Simulation summary

Formula & Symmetry & Case & Theory & Volume [A^3/atom] \\
\hline
trigonal RuAl3Co2 & P3m1 & - & DFT (r2SCAN) & 13.6 \\
tetragonal La2Sc2In2O & I4/mmm & - & HSEsol & 24.1 \\
stannite-type Cu2HgSiTe4 & - & under 2 GPa pressure & MACE-MPA-0 (machine-learned potential) & 28.0 \\
Zr2C & Pnma & - & DFT (r2SCAN) & 17.3 \\